orthorhombic Fr4AuBr3 [Cmmm] by DFT (PBEsol) (remark: without LO-TO splitting) → highest zone-center phonon 80 cm-1
rhombohedral Ta2VFe3 [R-3m] by DFT (PBEsol) (remark: without LO-TO splitting) → highest zone-center phonon 360 cm-1
trigonal HfZrSiSe6 [P3m1] by PET-OMat-S (machine-learned potential) (remark: without LO-TO splitting) → highest zone-center phonon 227 cm-1
UAsSe [I4/mmm] by DFT (PBEsol) (remark: without LO-TO splitting) → highest zone-center phonon 202 cm-1
orthorhombic CdZr3N [Cmcm] by MACE-MPA-0 (machine-learned potential) (remark: without LO-TO splitting) → highest zone-center phonon 437 cm-1
tetragonal Y2PdZn [P4/mmm] by SevenNet-l3i5 (machine-learned potential) (remark: without LO-TO splitting) → highest zone-center phonon 162 cm-1
orthorhombic MgPb3Se2Te2 [Cmmm] by MACE-MPA-0 (machine-learned potential) (remark: without LO-TO splitting) → highest zone-center phonon 206 cm-1
monoclinic Hf10PdPt [C2/m] by DFT (PBEsol) (remark: without LO-TO splitting) → highest zone-center phonon 164 cm-1
monoclinic LaPtAl [C2/m] by MACE-MPA-0 (machine-learned potential) (remark: without LO-TO splitting) → highest zone-center phonon 310 cm-1
Cs2AgAuCl6 [I4/mmm] by DFT (PBEsol) (remark: without LO-TO splitting) → highest zone-center phonon 323 cm-1
KNaPH [P3m1] by DFT (PBEsol) (remark: without LO-TO splitting) → highest zone-center phonon 2104 cm-1
orthorhombic ordered PtSi0.25Ge0.75 [Pmm2] by PET-MAD-S 1.6 (machine-learned potential) (remark: without LO-TO splitting) → highest zone-center phonon 372 cm-1